Computed values

Task: estimate the ωB97X-D3(BJ) result for the prereaction complex for the ligand exchange Pt(CH₂CHCH₂)₂(g) + AlCl₃(g) → Pt(CH₂CHCH₂)Cl(g) + Al(CH₂CHCH₂)Cl₂(g) (singlet state).
Answer: Pt-C distance (bond that the reaction breaks) 2.14 Å, Pt-C Mayer bond order (bond that the reaction breaks) 1.77, Al-Cl distance (bond that the reaction breaks) 2.13 Å, Al-Cl Mayer bond order (bond that the reaction breaks) 1.09, Pt-Cl distance (bond that the reaction forms) 3.27 Å and Pt-Cl Mayer bond order (bond that the reaction forms) 0.07

Task: estimate the ωB97X-D3(BJ) result for the transition state of the gas-phase ligand exchange Pt(MeCp)(CH3)3 + SiH2I2 → Pt(MeCp)(CH3)2I + SiH2ICH3 (singlet path).
Answer: Pt-C distance (breaking bond) 2.47 Å, Pt-C Mayer bond order (breaking bond) 0.21, Si-I distance (breaking bond) 2.59 Å, Si-I Mayer bond order (breaking bond) 0.84, Pt-I distance (forming bond) 2.78 Å and Pt-I Mayer bond order (forming bond) 0.42